the reaction Ni(EtCp)2* → Ni(cyclo[C(CHCH3)CHCHCHCH])(EtCp)* + H* on Al/Ni-terminated NiAl(110) precovered with 2.4 (EtCp) per nm² (lateral cell area: 1.64 nm²) was studied in harmonic transition-state theory on RPBE//rev-vdW-DF2 (remark: the barrier may be too high, as the path starts above the reactants' lowest state; the layer rearranges into a higher form than its reference, and a lower one may exist; the search may have missed a lower arrangement of the layer; may be too fast, as any rise to the separated fragments isn't counted), where its log10 of the reactive uptake coefficient at 300 °C, excluding site blocking by the layer equals -35.7.
Within harmonic transition-state theory on RPBE//rev-vdW-DF2, the reaction TiF4* → TiF3* + F* on Al-terminated γ-TiAl(110) precovered with 8.8 CH3 per nm² (lateral cell area: 1.37 nm²) (remark: the layer has a lower arrangement that the search missed; the barrier may be too high, as the path starts above the reactants' lowest state; the surface itself rearranges; the layer rearranges into a higher form than its reference, and a lower one may exist; the search may have missed a lower arrangement of the layer; may include a further rebuilding of the surface; the layer is metastable; any barrier to entering the layer is left out; may be too fast, as any rise to the separated fragments isn't counted) is found to have a log10 of the reactive uptake coefficient at 300 °C, excluding site blocking by the layer of -21.5.
Within harmonic transition-state theory on r²SCAN+rVV10//rev-vdW-DF2, the reaction N2H4* → NH2NH* + H* on Mo(110) precovered with 1.1 PhMe per nm² (1.75 nm² cell) (remark: the same calculation in rev-vdW-DF2 missed its lab check on clean surfaces' barriers; any barrier to entering the layer is left out) is found to have a log10 of the reactive uptake coefficient at 300 °C, excluding site blocking by the layer of 0.0.
the reaction Ru(cymene)(tmm)* → Ru(cyclo[C(C(CH3)2)CHCHC(CH3)CHCH])(tmm)* + H* on Ru(0001) precovered with 7.5 O per nm² (1.59 nm² cell, cymene: p-cymene, tmm: trimethylenemethane) was studied in harmonic transition-state theory on rev-vdW-DF2 (remark: this method missed its lab check on clean surfaces' barriers; the barrier may be too high, as the path starts above the reactants' lowest state; any barrier to entering the layer is left out; may be too fast, as any rise to the separated fragments isn't counted), where its log10 of the reactive uptake coefficient at 300 °C, excluding site blocking by the layer equals -1.7.